* a-InGaZnO4 cooled at a rate of 3 × 10¹² K/s, O atom (bonded to 1 In and 2 Ga; to 2 In and 2 Ga without the defect; 3.24 Å from the defect) at an O vacancy holding one H (charge +1; as H on metal; the missing O was bonded to 3 Ga; nearest metals Ga at 1.6 Å, Ga at 2.1 Å, Ga at 2.7 Å, Ga at 2.8 Å and In at 3.3 Å): r²SCAN (remark: not checked against measurements; a learned potential made the glass; includes a lasting rearrangement of the glass; without the cell's charged background, about 0.2 eV higher per unit of positive charge; with the core hole its sign may differ) initial-state chemical shift of the O 1s binding energy from its mean in the defect-free film 0.43 eV, O 1s binding energy shift without final-state effects, relative to the same atom in the absence of the defect -0.29 eV